Computed values

According to RPA+rSE@PBEsol//r2SCAN+rVV10, SiH3(NMe2) adsorbed on α-quartz SiO2(0001) with 9.7 geminal silanols per nm² (molecular adsorption, coverage 0.70 nm⁻²) (remark: not checked against measurements) has an adsorption energy (negative if bound) of -0.53 eV.
According to ωB97M-V//r2SCAN+rVV10, Ru(EtCp)2 adsorbed on bare α-Al2O3(0001) (molecular adsorption, coverage 0.73 nm⁻²) (remark: not checked against measurements) has an adsorption energy (negative if bound) of -1.84 eV.